DFT results

r2SCAN meta-GGA run on indium gallium aluminum phosphide InGa2AlP4 (space group Amm2), neutral Al antisite on the In site (Al_In), 32-atom cell finished: mean outward shift of the defect site's first shell of neighbours = -0.136 Å, largest shift of a host atom = 0.141 Å
rev-vdW-DF2 run on TaMoS2Se2 (space group P-6m2), As substituting for Se, 1 in 8 (remark: doubtful) finished: density of states within about 0.4 eV of the Fermi level = 0.531 states/eV per atom